First-principles data

tetragonal ordered Mg4Ag3Al0.5Ga0.5 (I4/mmm, #139)
functional: MS1
remark: doubtful: it includes the strain energy of another functional's geometry
energy of mixing ΔE_mix (reference states: Mg4Ag3Ga and Mg4Ag3Al, both in space group P4/mmm): 1.114 meV/atom